Simulation summary

DFT-PBEsol run on AuCuSn2 (Pnnm), (001) surface, 6.4 Å film finished: γ_surf = 0.9 J/m2
DFT-PBE run on Ta2NbGe3Si3(001) surface (#5), 6.7-Å-thick slab (remark: doubtful: it includes the strain energy of another functional's geometry) finished: γ_surf = 2.0 J/m2